Simulation summary

With DFT (r2SCAN), we obtain for Al3InP2As2 (space group Fmm2, orthorhombic) (remark: doubtful: it includes the strain energy of another functional's geometry) a ΔE_mix vs. P-4m2 In2PAs and P-4m2 Al2PAs of 3.836 meV atom⁻¹.
With PBE+D4, we obtain for AlInPAs (space group I212121) (remark: doubtful: it includes the strain energy of another functional's geometry) a ΔE_mix vs. P-4m2 In2PAs and P-4m2 Al2PAs of -1.482 meV atom⁻¹.